the reaction Rh(CH2CHCH2)3(g) + Al(C2H5)3(g) → RhAl(s) + 5/2 CH3CHCH2(g) + 15/4 C2H4(g)
functional: rev-vdW-DF2
remark: this method missed its lab check, putting depositions too far uphill
ΔEel for the reaction: -1.08 eV
free energy change of the reaction at 200 °C, 1 bar of each gas: -4.41 eV
free energy change of the reaction at 300 °C, 1 bar of each gas: -5.06 eV
free energy change of the reaction at 400 °C, 1 bar of each gas: -5.69 eV

reaction Ir(CH2CHCHCH2)Cp(g) + 47/4 O2(g) → Ir(s) + 9 CO2(g) + 11/2 H2O(g)
functional: rev-vdW-DF2
remark: this method missed its lab check, putting depositions too far uphill
ΔEel for the reaction: -50.55 eV
free energy change of the reaction at 200 °C, 1 bar of each gas: -51.13 eV
free energy change of the reaction at 300 °C, 1 bar of each gas: -51.33 eV
free energy change of the reaction at 400 °C, 1 bar of each gas: -51.53 eV

the reaction Ru(EtCp)(dmpd)(g) + 14 HCOOH(g) → Ru(s) + 28 CO(g) + 24 H2(g), dmpd: 2,4-dimethylpentadienyl
functional: rev-vdW-DF2
remark: this method missed its lab check, putting depositions too far uphill
ΔEel for the reaction: 35.37 eV
free energy change of the reaction at 200 °C, 1 bar of each gas: 4.66 eV
free energy change of the reaction at 300 °C, 1 bar of each gas: -0.44 eV
free energy change of the reaction at 400 °C, 1 bar of each gas: -5.58 eV

reaction Rh(hfac)(CO)2(g) + 7/2 N2O(g) → Rh(s) + 5/2 CF2O(g) + 1/2 CO2(g) + 4 CO(g) + 7/2 N2(g) + HF(g), hfac: hexafluoroacetylacetonate
functional: optB88-vdW//rev-vdW-DF2
remark: this method missed its lab check, putting depositions too far uphill
ΔEel for the reaction: -5.03 eV
free energy change of the reaction at 200 °C, 1 bar of each gas: -10.83 eV
free energy change of the reaction at 300 °C, 1 bar of each gas: -11.92 eV
free energy change of the reaction at 400 °C, 1 bar of each gas: -13.02 eV

reaction 1/2 [RhCl(PF3)2]2(g) + SiHCl3(g) + 3/2 H2(g) → RhSi(s) + 2 PF3(g) + 4 HCl(g)
functional: rev-vdW-DF2
remark: this method missed its lab check, putting depositions too far uphill
ΔEel for the reaction: 1.68 eV
free energy change of the reaction at 200 °C, 1 bar of each gas: -0.66 eV
free energy change of the reaction at 300 °C, 1 bar of each gas: -1.11 eV
free energy change of the reaction at 400 °C, 1 bar of each gas: -1.56 eV

the reaction Mo(C6H6)2(g) + 3 (CH3)3CNH2(g) → Mo(s) + 3 CH3CN(g) + 9 C2H4(g)
functional: rev-vdW-DF2
remark: this method missed its lab check, putting depositions too far uphill
ΔEel for the reaction: 9.39 eV
free energy change of the reaction at 200 °C, 1 bar of each gas: 1.86 eV
free energy change of the reaction at 300 °C, 1 bar of each gas: 0.47 eV
free energy change of the reaction at 400 °C, 1 bar of each gas: -0.91 eV

reaction 1/2 Co2(CO)8(g) + 6 SiH2Cl2(g) → CoSi2(s) + 4 SiHCl3(g) + 4 CO(g) + 4 H2(g)
functional: r2SCAN+rVV10//rev-vdW-DF2
remark: this method missed its lab check, putting depositions too far uphill
ΔEel for the reaction: 1.40 eV
free energy change of the reaction at 200 °C, 1 bar of each gas: -2.06 eV
free energy change of the reaction at 300 °C, 1 bar of each gas: -2.70 eV
free energy change of the reaction at 400 °C, 1 bar of each gas: -3.34 eV

the reaction NiCp(NO)(g) + 2 SiH3CH3(g) → NiSi2(s) + CpH(g) + 3/2 H2(g) + NO(g) + 2 CH4(g)
functional: optB88-vdW//rev-vdW-DF2
remark: this method missed its lab check, putting depositions too far uphill
ΔEel for the reaction: -0.66 eV
free energy change of the reaction at 200 °C, 1 bar of each gas: -1.95 eV
free energy change of the reaction at 300 °C, 1 bar of each gas: -2.22 eV
free energy change of the reaction at 400 °C, 1 bar of each gas: -2.50 eV

NbCl5(g) + 13/8 Si2H6(g) → NbSi2(s) + 5/4 SiCl4(g) + 39/8 H2(g)
functional: RPBE//rev-vdW-DF2
remark: this method missed its lab check, putting depositions too far uphill
ΔEel for the reaction: -1.94 eV
free energy change of the reaction at 200 °C, 1 bar of each gas: -3.59 eV
free energy change of the reaction at 300 °C, 1 bar of each gas: -3.90 eV
free energy change of the reaction at 400 °C, 1 bar of each gas: -4.21 eV

reaction Cu(acac)2(g) + 2 [AlI3]2(g) + 4 H2(g) → CuAl2(s) + 2 Al(acac)I2(g) + 8 HI(g), acac: acetylacetonate
functional: rev-vdW-DF2
remark: this method missed its lab check, putting depositions too far uphill
ΔEel for the reaction: 3.34 eV
free energy change of the reaction at 200 °C, 1 bar of each gas: 0.96 eV
free energy change of the reaction at 300 °C, 1 bar of each gas: 0.52 eV
free energy change of the reaction at 400 °C, 1 bar of each gas: 0.10 eV

reaction CoSi(s) + SiH4(g) → CoSi2(s) + 2 H2(g)
functional: RPBE//rev-vdW-DF2
remark: not checked against measurements
ΔEel for the reaction: -0.15 eV
free energy change of the reaction at 200 °C, 1 bar of each gas: -0.67 eV
free energy change of the reaction at 300 °C, 1 bar of each gas: -0.77 eV
free energy change of the reaction at 400 °C, 1 bar of each gas: -0.87 eV

reaction Mo(s) + MoO2Br2(g) → MoBr2(s) + MoO2(s)
functional: rev-vdW-DF2
remark: this method missed its lab check, putting depositions too far uphill
ΔEel for the reaction: -2.51 eV
free energy change of the reaction at 200 °C, 1 bar of each gas: -1.32 eV
free energy change of the reaction at 300 °C, 1 bar of each gas: -1.08 eV
free energy change of the reaction at 400 °C, 1 bar of each gas: -0.85 eV